Sr2PdAl7 in P-4m2 by r²SCAN -> ε_1 at 633 nm -0.55, imaginary part of the dielectric function at 633 nm 26